crystal  space group  functional  magnetic moment [μB per atom]
CeNiSi2  Cmcm  DFT-r2SCAN  0.00
SrPd2P4 (strontium palladium phosphide)  No. 139  DFT-r2SCAN  0.00
TlWO3 (thallium tungsten oxide)  No. 221  DFT-r2SCAN  0.00
Li-Ba-Zn compound Li4BaZn4  No. 164  DFT-r2SCAN  0.00
SrZr4(AsO4)6  No. 148  DFT-r2SCAN  0.00
ThSbTe  No. 129  vdW-DF-cx  0.00
KSnBiAs2 (potassium tin bismuth arsenide)  No. 156  r2SCAN+rVV10  0.00
Y2IrI2  P-3m1  DFT (LDA)  0.00